PBEsol on rescaled r2SCAN geometries gives Mo2N in I41/amd (remark: not checked against measurements) a bulk ballistic conductance per area at 300 K (along [1-1-1]) of 0.923 ×10¹⁵ S/m².

RPBE on rescaled r2SCAN geometries predicts that NiAl in Pm-3m (remark: not checked against measurements) has a bulk ballistic conductance per area at 300 K (along [010]) of 0.966 ×10¹⁵ S/m².